Task: estimate the r2SCAN meta-GGA result for BaZn(CO3)2 in #148.
Answer: O quadrupolar coupling magnitude 7.91 MHz and highest-frequency O NQR line 2.11 MHz

Task: estimate the r²SCAN+U result for CsRbNpCl6 in #163.
Answer: Rb quadrupolar coupling magnitude 11.5 MHz, highest-frequency Rb NQR line 5.73 MHz, Vzz(Cl) 5.23 ×10²¹ V/m², asymmetry parameter η of the Cl EFG tensor 0.33, Cl quadrupolar coupling magnitude 10.3 MHz and highest-frequency Cl NQR line 5.26 MHz

Q: What does r2SCAN meta-GGA give for LiSr2Pt4Si3 in #115?
A: The Sr quadrupolar coupling magnitude is 22.0 MHz and the highest-frequency Sr NQR line is 3.66 MHz.

Task: estimate the r2SCAN meta-GGA result for SrSmCuS3 in Pnma.
Answer: Cu quadrupolar coupling magnitude 5.33 MHz and highest-frequency Cu NQR line 2.75 MHz

Q: What does r2SCAN meta-GGA give for BaLuHO2 in #154?
A: The Lu quadrupolar coupling magnitude is 1693 MHz, the highest-frequency Lu NQR line is 356 MHz, the Vzz(O) is -2.18 ×10²¹ V/m², the asymmetry parameter η of the O EFG tensor is 0.74, the O quadrupolar coupling magnitude is 1.35 MHz and the highest-frequency O NQR line is 0.372 MHz.

Q: What does r²SCAN+rVV10 give for BiCdSe2Cl in #12?
A: The Cl quadrupolar coupling magnitude is 14.3 MHz and the highest-frequency Cl NQR line is 7.35 MHz.

Task: estimate the r2SCAN meta-GGA result for La2Pd3Ge2 in #12.
Answer: Ge quadrupolar coupling magnitude 38.8 MHz and highest-frequency Ge NQR line 6.44 MHz

Task: estimate the r2SCAN meta-GGA result for Zr2CoGa8 in #123.
Answer: Co quadrupolar coupling magnitude 15.3 MHz and highest-frequency Co NQR line 3.29 MHz

Q: What does r2SCAN meta-GGA give for ZrTiZnIn in #99?
A: The Ti quadrupolar coupling magnitude is 4.79 MHz, the highest-frequency Ti NQR line is 1.03 MHz, the Vzz(Zn) is -4.98 ×10²¹ V/m², the asymmetry parameter η of the Zn EFG tensor is 0.00, the Zn quadrupolar coupling magnitude is 14.7 MHz and the highest-frequency Zn NQR line is 4.41 MHz.

Q: What does r2SCAN meta-GGA give for Zr6Co2N in #14?
A: The N quadrupolar coupling magnitude is 0.422 MHz and the highest-frequency N NQR line is 0.372 MHz.

Task: estimate the r²SCAN+rVV10 result for Cu2TaS4 in #111.
Answer: Ta quadrupolar coupling magnitude 1732 MHz, highest-frequency Ta NQR line 371 MHz, Vzz(S) -5.59 ×10²¹ V/m², asymmetry parameter η of the S EFG tensor 0.49, S quadrupolar coupling magnitude 9.37 MHz and highest-frequency S NQR line 4.87 MHz

Task: estimate the r2SCAN meta-GGA result for TaPdGa in I4mm.
Answer: Pd quadrupolar coupling magnitude 10.5 MHz, highest-frequency Pd NQR line 3.14 MHz, Vzz(Ga) -3.88 ×10²¹ V/m², asymmetry parameter η of the Ga EFG tensor 0.00, Ga quadrupolar coupling magnitude 16.0 MHz and highest-frequency Ga NQR line 8.02 MHz